{"compound": "non-crystalline In-Ga oxide of metal composition In:Ga = 2:1", "system": "O atom (neighbours Ga at 1.82 Å (which has 5 O), In at 2.09 Å (5 O), In at 2.31 Å (6 O); 2.55 Å from the defect) at interstitial H (charge -1; as H on metal; nearest metals Ga at 1.7 Å, In at 1.9 Å, Ga at 3.0 Å, In at 3.2 Å and In at 3.4 Å)", "method": "LAK ΔSCF on r²SCAN geometries", "remark": "not checked against measurements; a learned potential made the glass; the structure isn't a minimum in HSE06; usually not the lowest form at this charge; without the cell's charged background, about 0.2 eV higher per unit of positive charge", "O 1s chemical shift in binding energy, referenced to the average of all O sites in the defect-free film [eV]": -0.75}
{"compound": "unfunctionalized GaN(10-10)", "system": "ordered monolayer of the alcohol C10H5F17O (R-OH → RO* + H*, R = 1H,1H,2H,2H-perfluorodecyl, H* on a surface anion), 3.04 molecules per nm², 1 per cell", "method": "r²SCAN+rVV10 on rev-vdW-DF2 geometries", "remark": "this kind of calculation missed its lab check; such changes were mostly too negative", "Φ_coated − Φ_uncoated (step in E_vac at zero band bending) [eV]": 0.92}
{"compound": "aqueous-phase ligand substitution step [WO4]²⁻ + C3H6O3 ⇄ [WO3(C3H4O3)]²⁻ + H2O", "system": "ligand, in any protonation state: L-lactate", "method": "ωB97M-V/SMD//B3LYP-D4 with no outer waters", "remark": "not checked against measurements, and ωB97M-V/SMD's mean absolute error on binding constants is 9.3 log units", "log10(Keq) at T = 25 °C": 7.3, "ΔrG° at 25 °C [kJ/mol]": -41.6}
{"compound": "(110)-oriented InP with a clean surface", "system": "etch step (*P)2(*PF)InF → the surface without it + InF(g) (InF leaving; once the site has reacted with 1 F2), 1.47 nm² cell", "method": "HSE06-D3(BJ)//r²SCAN+rVV10", "remark": "not checked against measurements; the products lie above the transition state; the saddle covers only part of the step", "kinetic barrier [eV]": 2.49, "maximum energy climb along the path through desorption, from any state to a later one [eV]": 2.98}
{"compound": "WO2Cl2(a) → WOCl2(a) + O(a) on Si-terminated t-WSi2(112) predosed to a coverage of 18.5 W atoms/nm²", "system": "1.24 nm² cell", "method": "rev-vdW-DF2", "remark": "this method missed its lab check on clean surfaces' barriers; the barrier may be too high, as the path starts above the reactants' lowest state; the surface itself rearranges; the layer is metastable; only an estimate, as no saddle converged; further bonds break past the saddle", "energy of the activated complex relative to the reactant in the gas phase [eV]": -6.58}
{"compound": "transfer of 2 ZnBr2 units from the solid to the gas phase as Zn2Br4", "system": "framework structure, space group I41/acd, 16 formula units per primitive cell", "method": "PBE0-D4//rev-vdW-DF2", "remark": "the same calculation in rev-vdW-DF2 missed its lab check on differences between like compounds", "electronic sublimation energy (no vibrational corrections) [kJ/mol]": 206.6, "enthalpy change on sublimation at 298 K [kJ/mol]": 201.7}
{"compound": "dissociation of adsorbed CH3CH2I into adsorbed CH3CHI and H on Pt(111)", "method": "optB88-vdW//rev-vdW-DF2", "remark": "the same calculation in rev-vdW-DF2 missed its lab check", "reaction barrier measured from the adsorbed reactant [eV]": 1.08, "energy of the activated complex relative to the reactant in the gas phase [eV]": -0.11}
{"compound": "gaseous In2(mmp)2(Me)4 in the saturated vapor over solid In2(mmp)2(Me)4", "system": "molecular crystal, space group P21/c, 2 formula units per primitive cell", "method": "rev-vdW-DF2", "remark": "this method missed its lab check on differences between like compounds; melting and decomposition are ignored; this method overstates metal-organics' vapor pressures, on average over tenfold; this functional's sublimation energies depend on the pseudopotentials", "mole fraction x at the 1 Torr vapor-pressure temperature": 1}
{"compound": "gaseous FeI", "system": "name: iron monoiodide", "method": "G0W0@ωB97X-D3(BJ)//ωB97X-D3(BJ)", "remark": "not checked against measurements; a ground state's spin is unsure", "negative of the energy of occupied level 7 relative to vacuum, counted from the highest, degenerate levels grouped [eV]": 14.4, "negative of the energy of occupied level 8 relative to vacuum, counted from the highest, degenerate levels grouped [eV]": 15.0, "negative of the energy of occupied level 9 relative to vacuum, counted from the highest, degenerate levels grouped [eV]": 20.3, "negative of the energy of occupied level 10 relative to vacuum, counted from the highest, degenerate levels grouped [eV]": 20.6}
{"compound": "BP:Ge (F-43m, [Ge] = 1.3×10²¹ cm⁻³, 3.12% of the P sublattice)", "system": "periodic array of neutral dopants, at the undoped r2SCAN lattice, no spin-orbit coupling", "method": "HSE06 on r²SCAN geometries", "remark": "not checked against measurements", "distance of EF below the VB edge [eV]": 0.336, "εc − εF [eV]": 2.138}
{"compound": "Co_4 cluster on α-cristobalite SiO2(101) functionalized with Cl at 4.9 per nm²", "system": "lowest form found, unreacted with the surface", "method": "r²SCAN+rVV10", "remark": "this method missed its lab check; may include a change of the surface itself; a lower flat form between the capping groups may have been missed; a much lower form may have been missed; rests on an intact structure that is metastable against reacting with the surface; the flat form may be barely stable, or a saddle; the reference is hcp Co, though this method puts fcc lower", "formation energy per atom with respect to bulk metal [eV]": 2.82}
{"compound": "HfF4(100)", "system": "ligand transfer F* + BCl3 → Cl* + BFCl2, which hands Cl to a top Hf atom (originally bonded to 6 F; already with 2 Cl in place of as many F), 1.52 nm² cell", "method": "r²SCAN+rVV10", "remark": "not checked against measurements", "reactant adsorption energy before reaction (negative means binding) [eV]": -0.32}
{"compound": "gas-phase dissociative electron attachment e⁻ + VCl3(OSiMe3) → VCl2(OSiMe3) + Cl⁻", "method": "r²SCAN-D4//ωB97X-D3(BJ)", "remark": "not checked against measurements", "reaction threshold energy from thermochemistry at 0 K [eV]": -0.01}
{"compound": "monoclinic HfO2", "space_group": "P21/c", "system": "N on O's site next to Sn on Hf's site, charge 0, spin 1/2, on the O site with 3 Hf at a mean 2.08 Å, about C1 symmetry", "method": "r²SCAN on HSE06 geometries", "remark": "this charge is never the stable one", "net spin magnetization summed over all Hf sites [electrons]": -0.01, "net spin magnetization summed over all N sites [electrons]": 0.87, "net spin magnetization summed over all O sites [electrons]": 0.15, "net spin magnetization summed over all Sn sites [electrons]": 0.00}
{"compound": "amorphous InGaZnO4 with 6.9 OH per nm²", "system": "reaction O-In(acac)2* + H2O → O-In(OH)(acac)* + Hacac (co-reactant's ligand exchange; following O-H* + In(acac)3 → O-In(acac)2* + Hacac; the grafted In is bonded to two O of the surface), 1.16 nm² cell", "method": "ωB97M-V//r²SCAN+rVV10", "remark": "not checked against measurements; one patch of a glass that a learned potential made", "reaction energy for the lowest-energy site found, between separated reactants and separated products [eV]": 0.59}
{"compound": "CHCHCCHCH* on Rh(100)", "method": "rev-vdW-DF2", "remark": "this method missed its lab check", "formation energy with CH4(g) and H2(g) as reference states [eV]": 3.80}
{"compound": "amorphous Ga-Zn oxide (Ga:Zn = 5:1)", "system": "Ga atom (bonded to 4 O; to 5 O without the defect; 2.97 Å from the defect) at interstitial H (charge -1; as a hydroxyl; nearest metals Ga at 2.4 Å, Zn at 2.5 Å, Zn at 2.5 Å, Ga at 2.6 Å and Ga at 2.7 Å)", "method": "HSE06 on r²SCAN geometries", "remark": "such values missed their lab check; a learned potential made the glass; metals trap two of the electrons; includes a lasting rearrangement of the glass", "NQCC C_Q for Ga-71 [MHz]": 29.9}
{"compound": "CF3CHCHC(CF3)O* → CF3CCHC(CF3)O* + H* on Al/Cu-terminated θ-CuAl2(101)", "method": "r²SCAN+rVV10//rev-vdW-DF2", "remark": "not checked against measurements; the surface itself rearranges", "ΔE of reaction with adsorbates at infinite separation [eV]": 0.20}
{"compound": "CN4Si2", "space_group": "#41", "system": "interstitial ruthenium", "method": "G0W0 from r²SCAN + r²SCAN relaxation energies", "remark": "a lower state may be missing; less sure for a partly filled d or f shell; an unsure finite-size correction; the carriers may be the host's own; a charge may not be stable; the host's gap may be too narrow; not converged with the cell's size; not checked against measurements", "(-2/-3) defect level above the top of the valence band [eV]": 5.69, "(-3/-4) defect level above the top of the valence band [eV]": 6.11}
{"compound": "extra cobalt atom in compacted amorphous SiO2", "system": "mean over cells' lowest sites", "method": "r²SCAN+rVV10 on r²SCAN geometries", "remark": "not checked against measurements; the glass is a bond-switching model", "(+2/+1) defect level above the top of the valence band [eV]": 2.13, "(+1/0) defect level above the top of the valence band [eV]": 3.89, "(0/-1) defect level above the top of the valence band [eV]": 4.77}
{"compound": "interstitial H in a non-crystalline In-Sn-Zn mixed oxide (In:Sn:Zn = 3:1:2 by moles of metal)", "system": "145-atom sample no. 5", "method": "r²SCAN + transition-state theory", "remark": "a learned potential made the glass; not checked against measurements", "proton diffusivity relative to that of the deuteron at 100 °C": 1.9, "proton diffusivity relative to that of the deuteron at 200 °C": 1.8, "proton diffusivity relative to that of the deuteron at 300 °C": 1.7, "proton diffusivity relative to that of the deuteron at 400 °C": 1.7}
{"compound": "α-Al2O3", "system": "manganese-on-aluminum substitution, charge -1, spin 5/2, about C3 symmetry, nucleus: O with 3 Al at 1.80 to 1.92 Å and 1 Mn at 1.99 Å, 1.99 Å from the atom with the most spin, mean of 3 alike", "method": "r²SCAN on HSE06 geometries", "remark": "in a test radical the isotropic part was over 25% off the all-electron value", "isotropic ¹⁷O HFCC [MHz]": -8.04, "electron–nuclear dipolar coupling constant T for ¹⁷O (A∥ = A_iso + 2T) [MHz]": -1.33}
{"compound": "ordered Mg0.5Zn0.5Se", "space_group": "#115", "system": "interstitial platinum, an ordered alloy, in the growth that favours it most, with chemical potentials relative to the elements of -0.18 eV for Pt", "method": "r²SCAN+rVV10 with HSE06 band edges", "remark": "a lower state may be missing; not checked against measurements", "formation energy at the VBM for charge state +2 [eV]": 0.88, "formation energy at the VBM for charge state +1 [eV]": 1.30, "formation energy at the VBM for charge state 0 [eV]": 1.97, "formation energy at the VBM for charge state -1 [eV]": 5.15, "formation energy at the VBM for charge state -2 [eV]": 8.01, "E_form (EF at midgap) [eV]": 1.97}
{"compound": "ordered Hf0.5Zr0.5O2", "space_group": "#7", "system": "complex of a scandium-on-hafnium substitution and a scandium-on-hafnium substitution, polar orthorhombic phase, Hf and Zr in alternate (001) planes, charge -1, spin 1/2, about C1 symmetry, nucleus: O with 1 Hf at 2.02 Å, 1 Zr at 2.12 Å and 1 Sc at 2.16 Å, 2.68 Å from the atom with the most spin", "method": "r²SCAN on HSE06 geometries", "remark": "this charge is never the stable one; the sign means little, as η is near 1", "e²qQ/h for ¹⁷O [MHz]": 0.71}